With PBEsol + Kubo-Greenwood, we obtain for V randomly substituted for Ti in TiSi2 (titanium disilicide) [Fddd] (11.9 defects per 100 lattice sites, i.e. 36% of the Ti sublattice, static lattice, directionally averaged) (remark: the extrapolation to zero broadening is over 20% unsure) a ρ_0 of 38.7 μΩ·cm and a ρ_res/c (c = defect concentration) of 3.3 μΩ cm per % of sites. Calculations on Cu randomly substituted for Ru in Ru (ruthenium) [P63/mmc] (concentration of 3.1 per 100 host sites, no thermal vibrations, isotropic average) with PBEsol + Kubo-Greenwood yield a ρ_0 of 13.0 μΩ·cm and a ρ_res/c (c = defect concentration) of 4.2 μΩ cm per % of sites. Calculations on Ni randomly substituted for Al in Al3Sc (scandium trialuminide) [Pm-3m] (2.9 defects per 100 lattice sites, i.e. 4% of the Al sublattice, static lattice, directionally averaged) with PBEsol + Kubo-Greenwood yield a ρ_0 of 25.9 μΩ·cm and a ρ_res/c (c = defect concentration) of 9.0 μΩ cm per % of sites. With r²SCAN + Kubo-Greenwood on PBEsol geometries, we obtain for randomly placed Sn atoms on Si sites in NiSi [Pnma] (6.2 per 100 lattice sites, or 12% of the Si sites, atoms at rest, averaged over directions) (remark: the extrapolation to zero broadening is over 20% unsure) a ρ_0 of 14.6 μΩ·cm and a ρ_res/c (c = defect concentration) of 2.3 μΩ cm per % of sites.